First-principles data

According to r²SCAN+rVV10, PtLiSb2 in P-3m1 has a mass density of 8.78 g/cm^3, an energy relative to competing phases of 44 meV/atom, an E_coh of 3.90 eV per atom and a Fermi-level density of states of 0.27 per eV per atom.

According to r²SCAN, HgAg2O2 in P43212 has a mass density of 9.19 g/cm^3, an energy relative to competing phases of -19 meV/atom and an E_coh of 2.65 eV per atom.